First-principles data

According to r2SCAN, O on Si's site at the Lomer edge dislocation in cubic Si [No. 227] (Burgers vector 1/2⟨110⟩, line along ⟨110⟩, glide plane (001), core structure: 5/7 ring, one defect per 15.4 Å of line) (remark: this method missed its lab check; the crystal between the cell's cores is strongly sheared) has a binding energy to the dislocation (positive if they attract, Fermi level 0.21 eV above the valence band) of 1.61 eV and a binding energy to the dislocation (positive if they attract, Fermi level 0.54 eV above the valence band) of 1.61 eV. At the r2SCAN level, B on C's site at the C core of the 90° Shockley partial in cubic SiC [No. 216] (Burgers vector 1/6⟨112⟩, line along ⟨110⟩, glide plane (111), core structure: glide set, with the double-period reconstruction, one defect per 12.3 Å of line) (remark: this method missed its lab check in Si) shows a binding energy to the dislocation (positive if they attract, Fermi level at mid-gap, charge 0 at the core and -1 in the bulk) of 1.56 eV, a binding energy to the dislocation (positive if they attract, charge +1) of 2.59 eV, a binding energy to the dislocation (positive if they attract, charge 0) of 2.00 eV and a binding energy to the dislocation (positive if they attract, charge -1) of 1.42 eV. At the HSE06 on r2SCAN geometries level, N on As's site at the Ga core of the Lomer edge dislocation in cubic GaAs [No. 216] (Burgers vector 1/2⟨110⟩, line along ⟨110⟩, glide plane (001), core structure: 5/7 ring, one defect per 16.0 Å of line) (remark: the same calculation in r2SCAN missed its lab check in Si; the crystal between the cell's cores is strongly sheared) shows a binding energy to the dislocation (positive if they attract, charge 0) of 1.16 eV.